Simulation summary

Within DFT (r2SCAN), HfTiMoRh (space group P4mm) is found to have a mean Bader charge (Hf) of 1.31 e, a mean Bader charge (Ti) of 1.26 e, a mean Bader charge (Mo) of -1.08 e and a mean Bader charge (Rh) of -1.49 e.